Simulation summary

| Formula | Symmetry | Case | Functional | Mean distance to the nearest neighbour [Å] | Distance between the film's outermost nuclei [Å] | Shortest distance between two atoms [Å] |
|---|---|---|---|---|---|---|
| ScCo6Ge4Si2 | P6/mmm | (10-11) facet, 3.7 Å thick | DFT (r2SCAN) | 2.287 | 4.420 | 2.229 |
| TaGa2Al | I4/mmm | (100) facet, 15.2 Å thick | DFT (r2SCAN) | 2.686 | 13.51 | 2.634 |